crystal  symmetry  functional  cell volume per atom [Å³/atom]
Zr7O11N2  P1  DFT-r2SCAN  11.8
Mn2CrNb3  P4/mmm  DFT-r2SCAN  14.4
NaRhGeO4  Imma  DFT-r2SCAN  11.3
Zn9Ir2Ca  I41/amd  DFT-r2SCAN  15.7
In15Mg4Sr  P4/mmm  DFT-r2SCAN  25.0
Pt3Ca2  Cmce  DFT-r2SCAN  21.1
MgSc2Y  P4/mmm  DFT-r2SCAN  26.4
Ga2Co4Ca3  C2/m  DFT-r2SCAN  18.9
AcCr(PO4)2  P-3  r2SCAN+U  12.4
NbCa2N3  C2/c  DFT-r2SCAN  13.7
InIr3Mg2  Cmmm  DFT-r2SCAN  15.4
KNaGeO3  Pna21  DFT-r2SCAN  14.6